Q: What does LDA + Kubo-Greenwood on PBEsol geometries give for antisite disorder in CoSi2 in Fm-3m (long-range order parameter 0.50, where 1 is ordered and 0 random, begun with parallel moments, atoms at rest, averaged over directions) (remark: not checked against measurements; the lattice partly rebuilt itself on relaxing; a cell changed shape, which a film might not allow; not fully relaxed)?
A: The spin-up residual resistivity (spin parallel to the initial moments) is 370 micro-ohm cm and the spin-down residual resistivity (spin antiparallel to the initial moments) is 380 micro-ohm cm.